Calculated properties

ordered Si₀.₅Ge₀.₅ in No. 51, (001) in-plane biaxial strain of -1% by HSE06@PBE -> theoretical minimum direct energy gap 1.197 eV